DFT results

Q: What does r2SCAN give for a Fe substitutional on Zr (site 1 of 4) in Te6Zr5 (space group P-3m1) (1 in 15)?
A: The substitution energy is 2.94 eV.

Task: estimate the PBEsol result for Bi substituting for Sn (site 6 of 7) in Sn7Si9 (space group Pmm2) (1 in 14).
Answer: substitution energy 0.89 eV

Q: What does PBEsol give for a Sn substitutional on Ga in CaGa2PdPt (space group I-4m2) (1 in 10)?
A: The substitution energy is 0.42 eV.

Task: estimate the HSE06 result for Se substituting for Sn in chalcopyrite ZnSnP2 (space group I-42d) (1 in 10) (remark: doubtful: it includes the strain energy of another functional's geometry).
Answer: substitution energy 2.81 eV

Task: estimate the PBEsol result for an In substitutional on Hg in Br2HgO2Sr2 (space group C2/m) (1 in 4) (remark: doubtful: two programs disagree under PBEsol).
Answer: substitution energy 0.27 eV

Task: estimate the r2SCAN result for an Al substitutional on Sn (site 2 of 2) in BiO6Sn2Ta (space group R3) (1 in 8) (remark: doubtful: it includes the strain energy of another functional's geometry).
Answer: substitution energy -1.24 eV

Q: What does r2SCAN give for a Cd substitutional on Zn in GaLiS4Zn2 (space group I-42m) (1 in 8)?
A: The substitution energy is 0.44 eV.

Task: estimate the LDA result for Rh substituting for Co in VCo3 (space group Pm-3m) (1 in 24) (remark: doubtful: it includes the strain energy of another functional's geometry).
Answer: substitution energy 0.08 eV

Task: estimate the optB88-vdW result for a Te substitutional on S in In2NbS6Ta2 (space group C2) (1 in 18) (remark: doubtful: it includes the strain energy of another functional's geometry).
Answer: substitution energy 1.91 eV

Q: What does PBEsol give for an As substitutional on Sn (next to 1 Ge and 3 Si) in GeSi4Sn (space group P3m1) (1 in 6) (remark: doubtful: the cell isn't fully relaxed)?
A: The substitution energy is 0.04 eV.

Task: estimate the AM05 result for a K substitutional on Ag (8-fold site) in Ag2AsCuO4 (space group P1) (1 in 10) (remark: doubtful: it includes the strain energy of another functional's geometry).
Answer: substitution energy -3.10 eV

Q: What does r2SCAN+D3(BJ)-ATM give for a Ge substitutional on P in O8P2SrTi (space group C2/c) (1 in 8) (remark: doubtful: it includes the strain energy of another functional's geometry)?
A: The substitution energy is 5.38 eV.

Q: What does r2SCAN give for a S substitutional on Se (next to 4 Zn) in CdSe2TeZn2 (space group Cm) (1 in 12)?
A: The substitution energy is -0.13 eV.

Q: What does PBEsol give for Ti substituting for Hg in zinc-blende HgSe (space group F-43m) (1 in 16)?
A: The substitution energy is -0.94 eV.

Q: What does MACE-MPA-0 (machine-learned potential) give for a Ti substitutional on Co in CoGaMn2 (space group F-43m) (1 in 8)?
A: The substitution energy is 0.12 eV.

Q: What does PBEsol give for Al substituting for Sn in SrLaFeSnO6 (space group Pc) (1 in 4) (remark: not the ground state)?
A: The substitution energy is -2.82 eV.

Task: estimate the TM result for a Pt substitutional on Nb in AlCNb2 MAX phase (space group P6_3/mmc) (1 in 16) (remark: doubtful: it includes the strain energy of another functional's geometry).
Answer: substitution energy 2.28 eV

Task: estimate the rMS-RPBEl result for a Ta substitutional on Y in ThSi2-type Si2Y (space group I4_1/amd) (1 in 10) (remark: doubtful: it includes the strain energy of another functional's geometry).
Answer: substitution energy 2.88 eV

Task: estimate the r2SCAN result for In substituting for Sn in MgCu2SnTe4 (space group I-42m) (1 in 4).
Answer: substitution energy -0.47 eV

Q: What does HSE06 give for Pb substituting for Ag in Ag3Te (space group Pm-3m) (1 in 24) (remark: doubtful)?
A: The substitution energy is 0.41 eV.

Task: estimate the mBEEF result for Cl substituting for O in BaSr3Sb2O (space group I4mm) (1 in 5) (remark: doubtful: it includes the strain energy of another functional's geometry).
Answer: substitution energy 3.00 eV

Task: estimate the HSE06 result for a Se substitutional on O (4-fold site) in γ-Ba4O9Ta2 (space group P6_3/m) (1 in 18).
Answer: substitution energy 2.39 eV

Q: What does r2SCAN give for In substituting for Si in Mn2Ni3Si (space group P63/mmc) (1 in 6)?
A: The substitution energy is 2.17 eV.

Task: estimate the r2SCAN+rVV10 result for a Ta substitutional on vanadium in palmierite-type O8Sr3V2 (1 in 4).
Answer: substitution energy -0.25 eV

Task: estimate the r2SCAN+SOC result for a Zr substitutional on Ba in rhombohedral BaBiO3 (space group R-3) (1 in 8).
Answer: substitution energy -1.49 eV

Q: What does r2SCAN give for a P substitutional on O (5-fold site) in orthorhombic O3TiY (1 in 24)?
A: The substitution energy is 6.27 eV.

Q: What does r2SCAN give for an Ag substitutional on Zn (site 6 of 6) in CdS2Te2Zn3 (space group Cm) (1 in 12)?
A: The substitution energy is 1.06 eV.

Q: What does PBEsol give for a Rh substitutional on Mo in A15 GeMo3 (1 in 24)?
A: The substitution energy is 0.71 eV.

Task: estimate the PBEsol result for Ti substituting for Lu in LaLuO3 (space group Pnma) (1 in 8).
Answer: substitution energy 1.80 eV

Q: What does BLYP give for a Cd substitutional on Li in BaLi2Mg2Si2 (space group R-3m) (1 in 14) (remark: doubtful: it includes the strain energy of another functional's geometry)?
A: The substitution energy is 0.74 eV.

Q: What does PBEsol give for C substituting for N (site 1 of 3) in YSc3In2N6 (space group C2) (1 in 18)?
A: The substitution energy is 3.65 eV.

Q: What does MACE-MPA-0 (machine-learned potential) give for a Cr substitutional on Fe in CuFeTa4 (space group P4/mcc) (1 in 4)?
A: The substitution energy is 0.78 eV.